fcc Rh(111) / one sheet of h-BN / fcc Rh(111) junction, listed from the bottom up, matched at 13:16:13 surface cells, strained by up to 1.8%, each crystal's close-packed rows turned from the last one's by 14° then 14°, the two leads aligned, taking the sheet's zigzag rows by r2SCAN+rVV10 (remark: the same calculation in r2SCAN missed its lab check; an idealized interface; a layer is distorted or partly rebuilt; it has moments that may be an artifact) -> work of adhesion (between the h-BN and the upper Rh) 0.85 J/m²
fcc Cu(001) / Ni-terminated CsCl-type NiAl(001) junction, bottom-to-top order, 5:4 surface-cell match, maximum strain 0.7%, 27° twist between close-packed rows of successive crystals by GGA-PBEsol (remark: the same calculation in r2SCAN missed its lab check; an idealized interface) -> work of adhesion (between the lower Cu and the upper NiAl) 3.11 J/m²
rock-salt TiN(001) / L12 Al3Sc(111) junction, lowest layer listed first, 10 and 3 surface cells matched, strain within 1.8%, close-packed rows parallel by RPBE (remark: the same calculation in r2SCAN missed its lab check; an idealized interface) -> work of adhesion (between the lower TiN and the upper Al3Sc) 0.86 J/m²
coincidence interface of Mo(110) with N-terminated TiN(111), domain-matched at 14:13 surface unit cells, 0.8° twist, TiN carrying strains of 0.2% and -2.7% by RPBE (remark: the same calculation in r2SCAN missed its lab check; an idealized interface) -> work of adhesion 3.98 J/m², work of separation (each face keeping its interfacial atoms) 4.40 J/m²